r2SCAN gives Er on C's site in C [Fd-3m] a net atomic charge of Er from Bader analysis, defect charge state +2 of 1.58 e, a net atomic charge of Er from Bader analysis, defect charge state +1 of 1.54 e, a net atomic charge of Er from Bader analysis, defect charge state 0 of 1.51 e and a net atomic charge of Er from Bader analysis, defect charge state -1 of 1.45 e.

r2SCAN+rVV10 gives an erbium dopant on a boron site in h-BN [P6₃/mmc] a net atomic charge of Er from Bader analysis, defect charge state 0 of 1.90 e and a net atomic charge of Er from Bader analysis, defect charge state -1 of 1.83 e.

r2SCAN gives an erbium dopant on a zirconium site in orthorhombic ZrPbO₃ [Pbam] (remark: this charge state isn't settled) a net atomic charge of Er from Bader analysis, defect charge state +1 of 2.20 e and a net atomic charge of Er from Bader analysis, defect charge state -1 of 2.18 e.

r2SCAN predicts that Er on La's site in hexagonal La2O3 [P-3m1] (remark: may be far off, from a poor partition) has a net atomic charge of Er from Bader analysis, defect charge state +2 of 2.15 e, a net atomic charge of Er from Bader analysis, defect charge state 0 of 2.15 e and a net atomic charge of Er from Bader analysis, defect charge state -1 of 2.14 e.